Calculated properties

formula & system & theory & remark & result \\
\hline
hydroxyl-covered (0001) face of alpha-Al$_{2}$O$_{3}$ bearing 15.3 bridged OH groups per square nanometre & C atom (in C9H17N2Zr; bonded to H, 2 C and Zr; one of 5 alike) of the adsorbed product of the step O-H* + ZrCp(NMe2)3 → O-Zr(C5H5)(NMe2)2* + HNMe2, at a coverage of 0.73/nm² & PBEsol ΔSCF on r²SCAN+rVV10 geometries & its lab check passed, but had no case like this; the product may have lower forms & core-level C 1s binding energy (from the vacuum level of the adsorbate-free surface, calibrated to one measured line) 288.31 eV \\
non-crystalline HfO$_{2}$ carrying 6.7 OH per nm² of surface & C atom (bonded to 3 H and C) of intact adsorbed HexSH, at a coverage of 0.84/nm² & HSE06 ΔSCF on r²SCAN+rVV10 geometries & its lab check passed, but had no case like this; one small patch, and a learned potential made the glass & core-level C 1s binding energy (from the vacuum level of the adsorbate-free surface, calibrated to one measured line) 289.13 eV \\
bare a-InGaZnO$_{4}$ surface & C atom (bonded to H, C and 2 Co) of intact adsorbed dicobalt hexacarbonyl tert-butylacetylene, at a coverage of 0.86/nm² & PBEsol ΔSCF on r²SCAN+rVV10 geometries & its lab check passed, but had no case like this; one small patch, and a learned potential made the glass & core-level C 1s binding energy (from the vacuum level of the adsorbate-free surface, calibrated to one measured line) 290.07 eV \\
gaseous (tert-butyl)arsine (AsH2(tBu)) & C atom (bonded to 3 H and C; one of 3 alike), isolated molecule & PBEsol ΔSCF on r²SCAN+rVV10 geometries & its lab check passed, but lacked some of these elements & core-level C 1s binding energy (from the vacuum level, calibrated to one measured line) 290.53 eV; core-level C 1s binding-energy shift (relative to C bonded to 4 H in gaseous CH4) -0.31 eV \\
clean Rh(111) surface & C atom (bonded to 3 H and N; one of 4 alike) of intact adsorbed SiMe2(NMe2)2, at a coverage of 1.01/nm² & PBEsol ΔSCF on r²SCAN+rVV10 geometries & its lab check passed, but had no case like this & core-level C 1s binding energy (from the Fermi level, calibrated to one measured line) 285.54 eV \\
O-covered Mo(110) (0.50 ML, threefold sites, 2×1) & C atom (in CH3O3S; bonded to 3 H and S) of reacted MeSO3H (split into CH3O3S (on Mo) and H (on O)), at a coverage of 0.89/nm² & r²SCAN ΔSCF on r²SCAN+rVV10 geometries & its lab check passed, but had no case like this; other products may be lower; the hole is probably overscreened in this small cell & core-level C 1s binding energy (from the Fermi level, calibrated to one measured line) 286.20 eV \\
α-cristobalite SiO$_{2}$(101) slab with single (Q3) silanols at a coverage of 4.9 nm⁻² & C atom (in C12H14Hf; bonded to H, 2 C and Hf; one of 8 alike) of the adsorbed product of the step O-Hf(MeCp)2(OMe)* + H → O-Hf(MeCp)2* + MeOH (earlier: Hf(MeCp)2Me(OMe) binds at O-H and loses Me as CH4), at a coverage of 0.61/nm² & r²SCAN ΔSCF on r²SCAN+rVV10 geometries & its lab check passed, but had no case like this; the product may have lower forms & core-level C 1s binding energy (from the vacuum level of the adsorbate-free surface, calibrated to one measured line) 289.62 eV \\
clean Al(111) surface & C atom (in C2H6N; bonded to 3 H and N; one of 2 alike) of the adsorbed product of the step SiMe3* → SiMe2* + Me* (earlier: SiMe3(NMe2) dissociates at its bond to NMe2), at a coverage of 0.91/nm² & r²SCAN ΔSCF on r²SCAN+rVV10 geometries & its lab check passed, but had no case like this; the product may have lower forms & core-level C 1s binding energy (from the Fermi level, calibrated to one measured line) 285.78 eV \\
GaN(10-10) with one NH$_{2}$ on each surface Ga atom and one H on each surface N atom & C atom (in C3H9Si; bonded to 3 H and Si; one of 3 alike) of the adsorbed product of the step N-H* + SiMe3(NMe2) → N-SiMe3* + HNMe2, at a coverage of 1.01/nm² & r²SCAN ΔSCF on r²SCAN+rVV10 geometries & its lab check passed, but had no case like this; the product may have lower forms & core-level C 1s binding energy (from the vacuum level of the adsorbate-free surface, calibrated to one measured line) 288.26 eV \\
hydroxylated (0001) surface of wurtzite ZnO with 5.6 bridging OH groups per nm² & C atom (bonded to 2 H, O and C) of intact adsorbed EtOH, at a coverage of 0.92/nm² & r²SCAN ΔSCF on r²SCAN+rVV10 geometries & the slab has an unscreened polarization field; the slab's own field lowers the top's lines by roughly 0.2 eV against the substrate's; at best metastable, as a reacted form is lower; a bond of the surface opens & core-level C 1s binding energy (from the vacuum level of the adsorbate-free surface, calibrated to one measured line) 290.07 eV \\
Si(110) slab with every first-layer Si singly terminated by H & C atom (in C2H5O2; bonded to H, 2 O and C) of reacted acetic acid (turned into C2H5O2 (with H from the slab, on Si)), at a coverage of 0.80/nm² & r²SCAN ΔSCF on r²SCAN+rVV10 geometries & other products may be lower & core-level C 1s binding energy (from the vacuum level of the adsorbate-free surface, calibrated to one measured line) 292.61 eV \\
pristine NiAl(110) & C atom (in C4F4; bonded to 2 C, and to Ni and Al of the surface) of reacted hexafluorobutadiene (split into 2 × F (on Al) and C4F4 (on Al and Ni)), at a coverage of 1.08/nm² & r²SCAN ΔSCF on r²SCAN+rVV10 geometries & its lab check passed, but had no case like this; other products may be lower & core-level C 1s binding energy (from the Fermi level, calibrated to one measured line) 284.16 eV \\
clean Ir(111) surface & C atom (bonded to O and 2 C, and to Ir of the surface; C-O 1.41 Å, C-C 1.44 to 1.50 Å, C-surface Ir 2.17 Å) of intact adsorbed acetylacetone (enol), at a coverage of 0.98/nm² & PBEsol ΔSCF on r²SCAN+rVV10 geometries & its lab check passed, but had no case like this & core-level C 1s binding energy (from the Fermi level, calibrated to one measured line) 285.89 eV \\
gaseous tris(tert-butoxy)(hydroxy)silane (Si(OH)(OtBu)3) & C atom (bonded to 3 H and C; one of 9 alike), isolated gas-phase molecule & RPBE ΔSCF on r²SCAN+rVV10 geometries & - & core-level C 1s binding energy (from the vacuum level, calibrated to one measured line) 290.13 eV; core-level C 1s binding-energy shift (relative to C bonded to 4 H in gaseous CH4) -0.71 eV \\
gaseous trifluoroacetylacetone (enol) (Htfac) & C atom (bonded to O and 2 C; C-O 1.31 Å, C-C 1.38 to 1.48 Å), isolated gas-phase molecule & HSE06 ΔSCF on r²SCAN+rVV10 geometries & - & core-level C 1s binding energy (from the vacuum level, calibrated to one measured line) 293.80 eV; core-level C 1s binding-energy shift (relative to C bonded to 4 H in gaseous CH4) 2.96 eV \\
β-Si$_{3}$N$_{4}$(0001) slab terminated by 6.0 NH$_{2}$ and 6.0 NH per square nanometer of surface & C atom (bonded to 3 H and C; one of 2 alike) of intact adsorbed ZnEt2, at a coverage of 0.67/nm² & PBEsol ΔSCF on r²SCAN+rVV10 geometries & its lab check passed, but had no case like this & core-level C 1s binding energy (from the vacuum level of the adsorbate-free surface, calibrated to one measured line) 288.61 eV \\
(2×2)-O/Ru(0001) (0.25 ML, hcp hollow) & C atom (in C8H10O2Ru; bonded to O and Ru, and to 3 Ru of the surface; one of 2 alike) of the adsorbed product of the step Ru(dmbd)(CO)3 → Ru(dmbd)(CO)2* + CO* (dmbd = 2,3-dimethylbutadiene), at a coverage of 0.99/nm² & r²SCAN ΔSCF on r²SCAN+rVV10 geometries & its lab check passed, but had no case like this; the product may have lower forms & core-level C 1s binding energy (from the Fermi level, calibrated to one measured line) 285.35 eV \\
bare rutile TiO2(110) & C atom (in C2H6N; bonded to 3 H and N; one of 2 alike) of the adsorbed product of the step SiMe3(NMe2) → SiMe3* + NMe2*, coverage 0.87 per nm² & r²SCAN ΔSCF on r²SCAN+rVV10 geometries & its lab check passed, but had no case like this; the product may have lower forms & core-level C 1s binding energy (from the vacuum level of the adsorbate-free surface, calibrated to one measured line) 291.07 eV \\
H-covered Ge(100)-p(2×1) with all dimers doubly occupied (one H per dimer Ge) & C atom (in C9H24HfN3; bonded to 3 H and C; one of 3 alike) of the adsorbed product of the step Ge-H* + Hf(NEtMe)4 → Ge-Hf(NEtMe)3* + HNEtMe, at a coverage of 0.78/nm² & PBEsol ΔSCF on r²SCAN+rVV10 geometries & its lab check passed, but had no case like this; the product may have lower forms & core-level C 1s binding energy (from the vacuum level of the adsorbate-free surface, calibrated to one measured line) 289.93 eV \\
gaseous (1,5-cyclooctadiene)(ethylcyclopentadienyl)iridium (Ir(EtCp)(cod)) & C atom (bonded to 2 H and 2 C; C-C 1.50 to 1.52 Å), isolated molecule & r²SCAN ΔSCF on r²SCAN+rVV10 geometries & its lab check passed, but lacked some of these elements & core-level C 1s binding energy (from the vacuum level, calibrated to one measured line) 290.64 eV; core-level C 1s binding-energy shift (relative to C bonded to 4 H in gaseous CH4) -0.20 eV; initial-state part of the C 1s shift (relative to C bonded to 4 H in gaseous CH4) 0.87 eV; final-state (screening) part of the C 1s shift (relative to C bonded to 4 H in gaseous CH4) -1.07 eV \\
bare NiSi(010), in the setting Pnma, whose b is the shortest axis & C atom (bonded to H and 2 C; one of 2 alike) of intact adsorbed Pt(MeCp)Me3, coverage 0.89 per nm² & r²SCAN ΔSCF on r²SCAN+rVV10 geometries & its lab check passed, but had no case like this; the thin slab distorts; the surface is metastable, as it has a lower form; partly dissociated, with a bond stretched by over 18%; at best metastable, as a reacted form is lower & core-level C 1s binding energy (from the Fermi level, calibrated to one measured line) 283.96 eV \\
distorted cubic TaN(100) without adsorbates & C atom (bonded to 2 C and O, and to Ta of the surface) of intact adsorbed hexafluoroacetylacetone (enol), at a coverage of 0.65/nm² & RPBE ΔSCF on r²SCAN+rVV10 geometries & its lab check passed, but had no case like this; the thin slab distorts; the surface is metastable, as it has a lower form; the slab is probably too thin, so it may be 0.4 eV off & core-level C 1s binding energy (from the Fermi level, calibrated to one measured line) 286.29 eV \\
clean C54-TiSi$_{2}$(001) slab & C atom (bonded to H and 2 O, and to Si of the surface) of intact adsorbed HCOOH, at a coverage of 0.64/nm² & PBEsol ΔSCF on r²SCAN+rVV10 geometries & its lab check passed, but had no case like this; the thin slab distorts; the surface is metastable, as it has a lower form & core-level C 1s binding energy (from the Fermi level, calibrated to one measured line) 287.16 eV \\
clean Co(0001) surface & C atom (bonded to 3 H and C; one of 2 alike) of intact adsorbed iPrOH, at a coverage of 1.19/nm² & PBEsol ΔSCF on r²SCAN+rVV10 geometries & the hole is probably overscreened in this small cell & core-level C 1s binding energy (from the Fermi level, calibrated to one measured line) 284.73 eV \\